Simulation summary

Q: What does r2SCAN+rVV10 give for wurtzite-type GaN with magnesium substituted on 4.17% and tin on 4.17% of the cation sites (stress-free, one quasi-random Ga44Mg2Sn2N48 cell) (remark: this method missed its lab check)?
A: The ε∞ (E ⊥ c) is 5.45 and the optical dielectric constant along the c-axis is 5.61.